Computed values

Crystal	Space group	Case	Method	Remark	Result	observed
HfSeH2	No. 166	-	rVV10	without LO-TO splitting	top zone-centre optical mode 1292 cm^-1	-
TiCo4Ge3	I4/mmm	-	DFT (r2SCAN)	doubtful	G_Hill 52.30 GPa; Young's modulus (Voigt–Reuss–Hill average) 143.3 GPa; C11 276.5 GPa; C12 136.2 GPa; C13 136.9 GPa; C33 279.0 GPa	-
IrAg2CuAl4	No. 156	+0.8% strain applied along the [11-20] axis	hybrid DFT (HSE06)	-	density of states N(E) averaged over approximately E_F ± 0.2 eV 0.193 states/eV per atom; strain energy E_s 0.506 meV/atom; axial stress under uniaxial loading (tensile positive) 1.129 GPa	-
W2MoSi	No. 40	-	hybrid DFT (HSE06)	doubtful	density of states N(E) averaged over approximately E_F ± 0.2 eV 0.322 states/eV per atom	-
corundum V2O3	R-3c	-	DFT (LDA)	-	density of states N(E) averaged over approximately E_F ± 0.2 eV 0.745 states/eV per atom; near-E_F spin polarization -6.49 %; maximum local spin moment 0.645 Bohr magnetons	ordered moment = 1.2 μB (for V)
SrCaCu2Si2	No. 99	-	hybrid DFT (HSE06)	-	enthalpy of formation -0.32 eV per atom	-
Ti2Rh2AsP	No. 115	-	DFT-PBEsol	-	C13 153.0 GPa; C33 235.8 GPa; C44 81.11 GPa; polycrystalline Poisson's ratio ν (Hill average) 0.346; longitudinal acoustic velocity (polycrystalline average) 6.092 km/s; transverse wave speed c_T in a polycrystalline solid 2.957 km/s	-
Nb2MoO8	No. 35	-	DFT (r2SCAN)	-	softest optical mode frequency at q = 0 (negative if unstable) -309.1 cm^-1; ε_∞ (isotropic average) 5.424; zero-frequency electronic refractive index (directional average) 2.329	-
AuGaS2	No. 9	-	DFT (LDA)	without LO-TO splitting	top zone-centre optical mode 405 cm^-1	-
Li2MgBr3Cl	No. 38	-	hybrid DFT (HSE06)	-	V/N 22.9 Å^3/atom	-
CsNaMg2P2	No. 99	-	DFT-PBEsol	-	C13 12.91 GPa; C33 26.58 GPa; C44 5.87 GPa; polycrystalline Poisson's ratio ν (Hill average) 0.263; longitudinal acoustic velocity (polycrystalline average) 3.831 km/s; transverse wave speed c_T in a polycrystalline solid 2.172 km/s	-
SrCaNCl	No. 166	-	DFT (LDA)	-	V/N 19.6 Å^3/atom	-
Cu2Au	No. 63	-	vdW-DF3-opt1	doubtful: it includes the strain energy of another functional's geometry	enthalpy of formation -0.02 eV per atom	-
BaAg2SiS2Te2	C2	+0.8% biaxial strain in the (001) plane	hybrid DFT (HSE06)	-	V/N 28.4 Å^3/atom	-
Y3LuAl4	No. 229	-	r2SCAN+SOC	-	V/N 22.9 Å^3/atom	-
GaAl5N3As3	P3m1	-	PET-OMAD-S (machine-learned potential)	-	bulk modulus 98 GPa	-